Relaxed structures from a DFT study of the reaction GeH4(g) → GeH3* + H* (dissociative adsorption) at two neighbouring top atoms (bare C and bare C) on otherwise H-covered 4H-SiC(000-1)

They can include metastable forms and reference structures, such as a clean host or a free molecule. Learned potentials proposed many of the starting structures, and made any amorphous part.

A slab (C48GeH26Si48, net moment 2 μB), relaxed in r2SCAN+rVV10 with the first 36 atoms held:
123
Lattice="10.6518 0 0 -5.3259 9.2247 0 0 0 27.5" pbc="T T F"
H 3.551 0 6
H 8.877 0 6
H 0.888 1.538 6
H 6.213 1.538 6
H -1.775 3.075 6
H 3.551 3.075 6
H 0.888 4.612 6
H 6.213 4.612 6
H -1.775 6.15 6
H 3.551 6.15 6
H -4.438 7.687 6
H 0.888 7.687 6
Si 3.551 0 7.49
Si 8.877 0 7.49
Si 0.888 1.538 7.49
Si 6.213 1.538 7.49
Si -1.775 3.075 7.49
Si 3.551 3.075 7.49
Si 0.888 4.612 7.49
Si 6.213 4.612 7.49
Si -1.775 6.15 7.49
Si 3.551 6.15 7.49
Si -4.438 7.687 7.49
Si 0.888 7.687 7.49
C 0 0 8.117
C 5.326 0 8.117
C 2.663 1.538 8.117
C 7.989 1.538 8.117
C 0 3.075 8.117
C 5.326 3.075 8.117
C -2.663 4.612 8.117
C 2.663 4.612 8.117
C 0 6.15 8.117
C 5.326 6.15 8.117
C -2.663 7.687 8.117
C 2.663 7.687 8.117
Si 0 -0.001 10.007
Si 5.325 0 10.008
Si 2.664 1.537 10.009
Si 7.99 1.538 10.007
Si 0 3.075 10.007
Si 5.325 3.075 10.008
Si -2.663 4.612 10.007
Si 2.663 4.612 10.008
Si 5.326 6.149 10.007
Si 0 6.15 10.007
Si -2.663 7.687 10.008
Si 2.663 7.688 10.007
C 3.55 -0.001 10.644
C 8.877 0 10.642
C 0.887 1.537 10.64
C 6.215 1.538 10.639
C -1.775 3.075 10.642
C 3.55 3.076 10.644
C 0.887 4.613 10.641
C 6.214 4.612 10.641
C -1.775 6.149 10.641
C 3.55 6.15 10.64
C -4.439 7.686 10.641
C 0.888 7.687 10.641
Si 8.877 0 12.526
Si 0.882 1.538 12.523
Si 6.221 1.537 12.522
Si -1.775 3.075 12.526
Si 3.55 3.079 12.532
Si 0.885 4.614 12.525
Si 6.217 4.614 12.525
Si -1.775 6.146 12.524
Si 3.55 6.153 12.524
Si 0.891 7.686 12.525
Si 6.211 7.685 12.525
Si -1.776 9.221 12.532
C 1.767 0 13.148
C 4.447 1.537 13.138
C 1.767 3.075 13.149
C 4.443 4.621 13.148
C -0.883 7.679 13.148
C 7.102 -0.001 13.156
C 9.762 1.537 13.156
C 7.102 3.076 13.156
C -0.889 4.612 13.157
C 1.777 6.148 13.155
C -3.549 6.151 13.156
C 4.437 7.688 13.156
Si 9.76 1.538 15.048
Si 7.102 3.076 15.048
Si -0.889 4.611 15.049
Si 1.778 6.147 15.047
Si -3.548 6.152 15.048
Si 4.437 7.689 15.047
Si 1.776 9.223 15.048
Si 1.761 0.001 15.053
Si 4.453 1.539 15.056
Si 1.762 3.074 15.054
Si 4.446 4.627 15.053
Si -0.879 7.673 15.053
C 3.55 3.079 15.491
C -1.775 9.221 15.489
C 8.876 0 15.644
C 6.222 1.537 15.65
C -1.776 3.075 15.644
C 0.885 4.615 15.647
C 6.218 4.614 15.647
C -1.776 6.146 15.649
C 3.55 6.154 15.647
C 0.893 7.684 15.645
C 6.21 7.685 15.645
C 0.881 1.538 15.651
H 8.877 -0.001 16.744
H 6.227 1.538 16.75
H -1.776 3.074 16.745
H 0.884 4.619 16.748
H 6.22 4.614 16.747
H -1.776 6.146 16.75
H 3.549 6.157 16.748
H 0.897 7.682 16.745
H 6.206 7.682 16.745
H 0.876 1.538 16.751
H 3.56 1.767 18.132
H -3.011 8.852 18.43
H -0.525 8.85 18.434
Ge 3.558 0.412 18.822
H 3.554 0.613 20.336
